Computed values

Within r²SCAN, the (112) surface of LiGdCl4 (space group I41/a) (ending in Cl over 2 Cl, from the bulk band edges) is found to have an E_vac − E_CBM of 4.5 eV.